Crystal  Symmetry  System  Functional  Result
Li<sub>3</sub>NaH<sub>4</sub>  #47  -1.5% biaxial strain in the (100) plane  PBEsol  calculated smallest direct gap 3.315 eV
WHfTe<sub>8</sub>  #89  -2.25% biaxial strain in the (001) plane  MACE-MPA-0 (machine-learned potential)  energy relative to the unstrained cell 9.917 meV/atom; mean in-plane stress, positive in tension -2.474 GPa